DFT results

With r2SCAN+rVV10, we obtain for Sn₂AuTe (#160) a ΔEf of -0.10 eV/atom.